- BaCaO2 (Pmma): DFT-r2SCAN (remark: doubtful: two programs disagree under PBEsol) mixing energy relative to BaO and CaO in the P63/mmc structure 174.4 meV atom⁻¹